Q: What does r²SCAN give for Zr6InBi [Pm-3]?
A: The Poisson's ratio (Hill) is 0.337, the aggregate compressional wave velocity V_P is 4.374 km/s, the S-wave velocity of the polycrystalline material is 2.170 km/s and the θ_D^el is 255.6 K.

Q: What does PBEsol give for NaVN2 [Fd-3m]?
A: The Poisson's ratio (Hill) is 0.425 and the aggregate compressional wave velocity V_P is 7.319 km/s.

Task: estimate the HSE06 result for BaSrLiRuO6 [F-43m].
Answer: Poisson's ratio (Hill) 0.312, aggregate compressional wave velocity V_P 5.181 km/s, S-wave velocity of the polycrystalline material 2.708 km/s and θ_D^el 389.8 K

Task: estimate the PBEsol result for cubic double perovskite barium magnesium tungstate.
Answer: Poisson's ratio (Hill) 0.249, aggregate compressional wave velocity V_P 5.789 km/s, S-wave velocity of the polycrystalline material 3.345 km/s and θ_D^el 468.4 K

Q: What does PBEsol give for CsNa2Bi [Fm-3m] (on the lattice of CsNa2Sb)?
A: The Poisson's ratio (Hill) is 0.257, the aggregate compressional wave velocity V_P is 2.738 km/s, the S-wave velocity of the polycrystalline material is 1.566 km/s and the θ_D^el is 163.4 K.

Q: What does HSE06 give for CaPbY4O8 [F-43m]?
A: The Poisson's ratio (Hill) is 0.346, the aggregate compressional wave velocity V_P is 5.712 km/s, the S-wave velocity of the polycrystalline material is 2.774 km/s and the θ_D^el is 366.3 K.

Task: estimate the r²SCAN result for Mo7Ru [Im-3m].
Answer: Poisson's ratio (Hill) 0.320, aggregate compressional wave velocity V_P 6.412 km/s, S-wave velocity of the polycrystalline material 3.296 km/s and θ_D^el 441.2 K

Task: estimate the r²SCAN result for La2Zr2S7 [Fd-3m].
Answer: Poisson's ratio (Hill) 0.312, aggregate compressional wave velocity V_P 5.516 km/s, S-wave velocity of the polycrystalline material 2.886 km/s and θ_D^el 328.9 K